DFT results

monoclinic AgB4O6F (C2) by r²SCAN -> Fröhlich polaron constant α of conduction electrons 3.39, electron polaron binding energy 179 meV, electron polaron mass 1.4 m_e, αh 17.1, mean LO phonon frequency ωLO 50 meV
orthorhombic Ba2SrBi2 (Cmc21) by r2SCAN+rVV10 and r2SCAN -> Fröhlich polaron constant α of conduction electrons 1.17, electron polaron binding energy 14 meV, electron polaron mass 0.42 m_e, mean LO phonon frequency ωLO 12 meV
SrTiV2O8 (C2/m) by r²SCAN -> Fröhlich polaron constant α of conduction electrons 3.32, electron polaron binding energy 239 meV, electron polaron mass 3.0 m_e, αh 4.61, E_bind of the hole polaron 348 meV, mean LO phonon frequency ωLO 70 meV
tetragonal SiSe2 (I4/mcm) by r2SCAN+rVV10 and r2SCAN -> Fröhlich polaron constant α of conduction electrons 0.524, electron polaron binding energy 26 meV, electron polaron mass 0.63 m_e, αh 0.833, E_bind of the hole polaron 42 meV, hole-polaron mass m_pol 1.7 m_e